According to r²SCAN on HSE06 geometries, a pair made of a missing nitrogen atom and a germanium substitutional on silicon in β-Si3N4 (charge -2, spin 1/2, on the N site with 3 Si at a mean 1.74 Å, about Cs symmetry, nucleus: N with 2 Si at 1.66 to 1.67 Å and 1 Ge at 2.15 Å, 2.15 Å from the atom with the most spin, mean of 2 alike) has a CQ(¹⁴N) of -1.66 MHz and a spin density integrated over the atom's Voronoi cell of 0.094 electrons.